Simulation summary

At the r2SCAN+rVV10 level, the reaction RuCpEt(CO)2 → Ru(C5H5)Et(CO)* + CO (RuCpEt(CO)2 = dicarbonyl(cyclopentadienyl)(ethyl)ruthenium) at a full inhibitor layer of (dimethylamino)trimethylsilane (bound by SiMe3(NMe2) + H* → SiC3H9* + C2H7N; 2.8 per nm²), less one molecule per cell, on a-SiO<sub>2</sub> (4.1 OH/nm²) (1.45 nm² surface unit cell) (remark: not checked against measurements; one patch of a glass that a learned potential made; the slab has a lower form) shows a transition-state energy relative to the separated reactants of 1.70 eV, an energy barrier with respect to the adsorbed state of 2.40 eV, a shift of the transition-state energy by the inhibitor, inhibited less uninhibited surface, each at its best site of 0.36 eV, a ΔE<sub>r</sub> for forming the adsorbed products from the non-interacting reactants of 1.45 eV and a reaction energy between isolated reactants and isolated products of 1.68 eV.

According to r2SCAN+rVV10, the reaction Ta(NtBu)(NMe2)3 → Ta(NtBu)(NMe2)2* + NMe2* (Ta(NtBu)(NMe2)3 = (tert-butylimido)tris(dimethylamido)tantalum) at a full inhibitor layer of (dimethylamino)trimethylsilane (bound by SiMe3(NMe2) → SiC5H14N* + ½ H2; 1.9 per nm²), less one molecule per cell, on bare Ru(0001) (1.57 nm² cell) (remark: not checked against measurements; an unconfirmed saddle) has a transition-state energy relative to the separated reactants of -2.20 eV, an energy barrier with respect to the adsorbed state of 0.20 eV and a shift of the transition-state energy by the inhibitor, inhibited less uninhibited surface, each at its best site of 1.44 eV.

According to optB88-vdW//r2SCAN+rVV10, the reaction Mo(NMe2)4 → C8H23MoN4* + H* (by C-H scission; Mo(NMe2)4 = tetrakis(dimethylamido)molybdenum) at a full inhibitor layer of butanethiol (bound by BuSH → C4H9* + S* + ½ H2; 2.7 per nm²) on bare W(110) (1.48 nm² cell) (remark: not checked against measurements) has a transition-state energy relative to the separated reactants of -0.07 eV, an energy barrier with respect to the adsorbed state of 1.11 eV, a shift of the transition-state energy by the inhibitor, inhibited less uninhibited surface, each at its best site of 3.57 eV and a ΔE<sub>r</sub> for forming the adsorbed products from the non-interacting reactants of -0.72 eV.